| Formula | Symmetry | Case | Theory | Remark | Result |
|---|---|---|---|---|---|
| gas-phase ion-pair formation e⁻ + In(allyl)Me2 → InMe2⁺ + allyl⁻ + e⁻ | - | - | B2GP-PLYP-D3(BJ)//ωB97X-D3(BJ) | not checked against measurements | thermochemical threshold energy at 0 K 7.41 eV |
| wz-GaN:Mg,Si with 16.7% Mg and 16.7% Si as percentages of all cation sites | - | (0001) film, εxx = εyy = -2%, single SQS cell (Ga32Mg8Si8N48), single ferroelectric domain | DFT-PBEsol | not checked against measurements | piezoelectric constant e33 0.63 C/m²; piezoelectric constant e31 -0.63 C/m²; piezoelectric constant e15 -0.43 C/m²; piezoelectric constant e31,f of a clamped film -0.80 C/m² |
| Si2ON2 | Cmc21 | interstitial Al | DFT-HSE06 | a lower state may be missing; the guest may have taken a host atom's site; this method missed its lab check on levels | zero phonon line (hole capture at charge 0) 4.01 eV; relaxation energy (hole capture at charge 0) 1.65 eV; emission peak if radiative (hole capture at charge 0) 2.36 eV; emission width at 300 K (hole capture at charge 0) 0.79 eV |
| β-Si3N4(0001) with 6.0 OH/nm² and 6.0 NH/nm² | - | reaction O-H* + HfCp2Me2 → O-Hf(C5H5)Me2* + CpH (HfCp2Me2 = bis(cyclopentadienyl)dimethylhafnium), supercell area of 1.50 nm² | rev-vdW-DF2//r2SCAN+rVV10 | not checked against measurements; the slab has a lower form | reaction energy (from the separated reactants to the adsorbed products) -0.62 eV; reaction energy (from the separated reactants to the separated products) -0.33 eV; desorption energy of the gaseous product 0.29 eV |
| slab model of the antipolar orthorhombic Pbca ZrO2 (100) surface (free-standing, 6 cation layers) | - | Miller indices based on a 10.1 × 5.3 × 5.1 Å unit cell, each surface carrying 2 extra O in peroxide form per 27 Å² cell | HSE06 on r2SCAN+rVV10 geometries | this method missed its lab check; the k-mesh can miss a band edge | ionisation energy (from the bulk band edge, mean of both faces) 10.36 eV |
| bare Ru(0001) | - | (dimethylamino)trimethylsilane adsorbed, 1.01 nm² cell | transition-state theory on rev-vdW-DF2//r2SCAN+rVV10 | this method missed its lab check on desorption | Arrhenius activation energy of molecular desorption (250 °C) 1.07 eV; log10 of the rate constant of molecular desorption in s⁻¹ (150 °C) 5.9; log10 of the rate constant of molecular desorption in s⁻¹ (250 °C) 8.4; log10 of the rate constant of molecular desorption in s⁻¹ (350 °C) 10.0; log10 of the rate constant of molecular desorption in s⁻¹ (450 °C) 11.2 |
| monoclinic HfO2 | P2_1/c | Nb–vacancy defect pair (NbHf–VO), 4-fold Hf-coordinated O site, mean distance 2.20 Å, total magnetic moment 2 μB for q = -1 and 1 μB for q = -2 | DFT-HSE06 | such values missed their lab check | relaxation energy (charge -1, from the geometry of charge -2) 0.84 eV; Huang Rhys factor (charge -1, from the geometry of charge -2) 23; effective phonon energy (charge -1, along the -1/-2 configuration coordinate) 28 meV; relaxation energy (charge -2, from the geometry of charge -1) 0.74 eV; Huang Rhys factor (charge -2, from the geometry of charge -1) 20; effective phonon energy (charge -2, along the -1/-2 configuration coordinate) 28 meV |
| isolated system of one neutral neon atom and one neutral tungsten atom | - | lowest-energy state found, with respect to the isolated atoms | scalar-relativistic LDA | not checked against measurements; lacks spin-orbit coupling, which matters here | interaction energy (0.8 Å apart) 192.2 eV; interaction energy (0.9 Å apart) 118.1 eV; interaction energy (1 Å apart) 74.59 eV; interaction energy (1.1 Å apart) 47.75 eV; interaction energy (1.2 Å apart) 30.92 eV; interaction energy (1.3 Å apart) 20.05 eV |
| freestanding (110)-oriented tetragonal Hf0.5Zr0.5O2 (P42/nmc) thin film with a thickness of 6 cation layers | - | indexed using lattice parameters 3.6, 3.6 and 5.2 Å, alternating planes of hafnium and zirconium, uptake of 1 HF per 26 Å² cell on each face | one-shot HSE06 on r2SCAN+rVV10 orbitals and geometries | not checked against measurements; it may have no barrier to the lower form; sensitive to the arrangement of H; only metastable; the k-mesh can miss a band edge | electron affinity (from the bulk band edge, mean of both faces) 2.80 eV |
| isolated W atom on defective free-standing ML 1H-WS2 (one V_S, upper S sublayer) | - | - | RPBE on r2SCAN+rVV10 geometries | the same calculation in r2SCAN+rVV10 missed its lab check | binding energy (at its deepest site, against the free atom, positive if bound) 3.73 eV; energy relative to the free atom (at the transition state for passing through) 0.60 eV; energy relative to an adatom on the pristine sheet (at its deepest site) -2.92 eV; energy relative to an adatom on the pristine sheet (at the transition state for passing through) 1.41 eV |
| GeO2/Ge(001) (model 2) | - | Ge atom (bonded to 1 O at 1.77 Å and 3 Ge at 2.42 to 2.46 Å; 1.6 Å into the Ge from the interface) in a stack | HSE06 ΔSCF | atoms' shifts narrowly missed their lab check; one small model of the interface | core-level Ge 2p binding-energy shift (relative to the mean line inside the Ge) 0.58 eV |
| α-quartz SiO2 | P3_221 | Zn interstitial defect (Zn_i), at the global minimum of its migration energy profile | DFT-HSE06 | a rival form or path lies close; not checked against measurements | relaxation volume (charge 0) 26.0 Å³ |
| the aqueous cleavage of the Ge-H bond of GeH(GeH3)F-H (a cluster model of germanium) by OH⁻ | - | 3 further explicit waters, etchant at 1 mol/L, associative path | ωB97M-V/C-PCM//B3LYP-D4 | this method missed its lab check; rough, as its top isn't a saddle; ωB97M-V's barriers for Ge and SiGe are far above those from measured etch rates | Gibbs energy barrier at 25 °C (largest rise from the reactants or any minimum reached first) 99.4 kJ/mol; log10 of the Eyring rate per bond in s⁻¹ (25 °C, 1 mol/L of etchant) -4.6 |
| Si | Fd-3m | ordered alloy formed by replacing 1 out of every 2 Si atoms with Ge, cell formula SiGe, SG F-43m, charge 0, tensile axis [111], other σij = 0 | HSE06 on r2SCAN geometries | not checked against measurements; earlier instabilities weren't tested | ideal tensile strength (estimated at r2SCAN's peak strain) 18.9 GPa |
| the reaction Al(CH3CH(CH2)CH3)(EtCp)* → Al(CH3CH(CH2)CH3)* + (EtCp)* on Al/Ni-terminated NiAl(110) | - | - | harmonic transition-state theory on RPBE//rev-vdW-DF2 | - | log10 of the forward rate constant in s⁻¹ (200 °C) 5.3; log10 of the forward rate constant in s⁻¹ (300 °C) 6.5; log10 of the forward rate constant in s⁻¹ (400 °C) 7.4; log10 of the backward rate constant in s⁻¹ (300 °C, per site at unit coverages) 7.3 |
| gas-phase dissociative ionization e⁻ + ZrCl3(OEt) → ZrCl2(OEt)⁺ + Cl + 2 e⁻ | - | - | ωB97M-V//ωB97X-D3(BJ) | not checked against measurements | thermochemical threshold energy at 0 K 12.06 eV |
| amorphous InGaZnO_x (In/Ga/Zn molar ratio 1/3/6) | - | Ga atom (bonded to 4 O; 3.65 Å from the defect) at interstitial H (charge -1; as a hydroxyl; nearest metals Ga at 2.4 Å, Zn at 2.6 Å, In at 2.7 Å, In at 2.7 Å and Zn at 3.0 Å) | LAK on r2SCAN geometries | such values missed their lab check; a learned potential made the glass; metals trap two of the electrons, and in HSE06 such forms are almost never as stable as charge +1 | quadrupole coupling C_Q of ⁷¹Ga 23.0 MHz |
| one Al atom on unsupported 1T-PtSe2 monolayer with one missing Pt atom | - | where the adatom comes to rest from above, 2D periodic sheet model with 47 atoms | r2SCAN+rVV10 | - | highest filled level relative to the vacuum (on the atom's side) -4.87 eV; lowest empty level relative to the vacuum (on the atom's side) -4.59 eV |
| reaction BC* → B* + C* on Al/Ir-terminated IrAl(110) | - | - | harmonic transition-state theory on RPBE//rev-vdW-DF2 | - | log10 of the forward rate constant in s⁻¹ (200 °C) -1.5; log10 of the forward rate constant in s⁻¹ (300 °C) 1.1; log10 of the forward rate constant in s⁻¹ (400 °C) 2.9; log10 of the backward rate constant in s⁻¹ (300 °C, per site at unit coverages) 3.0 |
| amorphous SiO2 film on amorphous InGaZnO4 | - | Si atom (bonded to 4 O at 1.58 to 1.76 Å; 3.0 Å from the defect's centre; 5.4 Å into the amorphous SiO2 from the interface) at an O vacancy (charge +2; 3.0 Å into the amorphous SiO2 from the interface) in a stack | PBEsol ΔSCF on HSE06 geometries | atoms' shifts narrowly missed their lab check; one small model of the interface; includes a wider rearrangement of the stack; atoms move off their sites; the frozen core made Si's shifts 12% too large in test molecules | final-state (screening) part of the Si 2p shift (relative to the same atom without the defect) -0.05 eV |
| gaseous SiHFCl2 | - | name: dichlorofluorosilane | ωB97X-D3(BJ) | - | Si-H distance 1.464 Å; Si-F distance 1.586 Å; Si-Cl distance (center to ligand) 2.022 Å; Cl-Si-Cl angle 110 degrees; Cl-Si-F angle 108 degrees; Cl-Si-H angle 110 degrees |
| OH-terminated amorphous Al2O3 (7.2 OH nm⁻²) | - | reaction [C5H7O2]* + MoOCl4 → Cl* + [C5H7O2]MoOCl3* at a full inhibitor layer of acetylacetone (enol) (bound by Hacac + OH* → C5H7O2* + H2O; 3.6 per nm²), 1.11 nm² supercell, gas pressure 10 Pa | transition-state theory on HSE06-D3(BJ)//r2SCAN+rVV10 | not checked against measurements; a higher saddle may lie on the way; an unconfirmed saddle; one patch of a glass that a learned potential made; the adsorbed precursor is ionized, so this holds only at about one per cell; the slab has a lower form; with estimated vibrations | log10 of the rate constant of the reaction from the adsorbed state in s⁻¹ (400 °C) -11.6 |
| clean NiO(100) | - | reaction Ni(HCOO)* + HCOOH(g) → Ni(HCOO)2* + H* (on O) at a top Ni atom (originally bonded to 5 O), cell area 1.38 nm² | rev-vdW-DF2//r2SCAN+rVV10 | not checked against measurements | reaction energy of the ligand's uptake -0.78 eV |
| isolated system of one neutral scandium atom and one neutral bismuth atom | - | lowest-lying state found, central collision (b = 0), energy in the centre-of-mass frame | scalar-relativistic LDA | not checked against measurements | distance of closest approach (at 300 eV) 0.899 Å; distance of closest approach (at 1000 eV) 0.650 Å; distance of closest approach (at 3000 eV) 0.4605 Å |
| gas-phase dissociative electron attachment e⁻ + i-C3F7I → i-C3F7 + I⁻ | - | parent molecule: heptafluoro-2-iodopropane | B2GP-PLYP-D3(BJ)//ωB97X-D3(BJ) | not checked against measurements | thermochemical threshold energy at 0 K -0.84 eV |
| TiO2 in the anatase structure | - | (001)-oriented film strained by 50% of its lattice mismatch with SrRuO3, I41/amd phase | DFT (LDA) | not checked against measurements | strain energy relative to the stress-free cell 17.0 meV per formula unit; mean in-plane stress (positive if tensile) 5.1 GPa; imposed biaxial strain (positive if tensile) 1.63 % |
| the reaction BOC(CH3)(CHC(CH3)(O))* → acac* + B* on Rh(211) | - | acac: acetylacetonate | optB88-vdW//rev-vdW-DF2 | not checked against measurements | reaction energy (each species adsorbed separately) 0.45 eV |
| NiSi2 | - | (021) surface, fluorite structure, unreconstructed, terrace ending in a whole Si-Ni-Si layer, vicinal to (111), second lowest-energy edge termination in PBEsol at midway chemical potentials, whose least coordinated atom is Ni with 4 neighbours, with 1 fewer Si atom per period than the crystal and its terraces would have | r2SCAN+rVV10 on rescaled PBEsol geometries | not checked against measurements | surface energy (chemical potentials midway between the pure elements' limits) 1.66 J/m² |
| Dy-doped, O-deficient tetragonal ZrO2 (P42/nmc) with Dy on 6.25% of cation sites and compensating vacancies on 1.56% of O sites | - | relaxed lattice parameters and positions (zero stress), one Zr30Dy2O63 SQS, no configurational averaging | DFT-r2SCAN | not checked against measurements | shortest edge of the pseudocubic cell 5.110 Å; middle edge of the pseudocubic cell 5.116 Å; longest edge of the pseudocubic cell 5.209 Å |
| clean TiN(100) | - | bis(ethylcyclopentadienyl)ruthenium adsorbed on a full inhibitor layer of ethanol (bound by EtOH → C2H5O* + ½ H2; 6.7 per nm²), less one molecule per cell,, supercell area of 1.78 nm² | transition-state theory on rev-vdW-DF2//r2SCAN+rVV10 | not checked against measurements; its electronic state is in doubt; with estimated vibrations | log10 of the rate constant of molecular desorption in s⁻¹ (150 °C) 12.1 |
| bare Ru(0001) against ZrO2(-111) (monoclinic, hydroxylated, 4.5 bridging OH per nm²) | - | initial uptake of bis(ethylcyclopentadienyl)ruthenium after the inhibitor 3-hexyne (100 Pa; a full layer wherever it stays), gas-phase precursor at a pressure of 10 Pa | transition-state theory on optB88-vdW//r2SCAN+rVV10 (no better than guessing on published processes) | r2SCAN+rVV10 missed its lab check on sticking probabilities; first steps on ideal surfaces, not a film's selectivity; this approach missed its lab check on selectivity; uptake on Ru(0001) is rough; uptake on ZrO2 is rough | log10 of the uptake rate on Ru(0001) over that on ZrO2 (150 °C) -4.5; log10 of the uptake rate on Ru(0001) over that on ZrO2 (250 °C) -3.7; log10 of the uptake rate on Ru(0001) over that on ZrO2 (350 °C) -3.0 |
| *CH3C(CH2)CH2 → *CH3C(CH)CH2 + *H on Al3Ta(110) (Al-terminated) | - | - | rev-vdW-DF2 | not checked against measurements | reaction energy (each species adsorbed separately) 1.20 eV |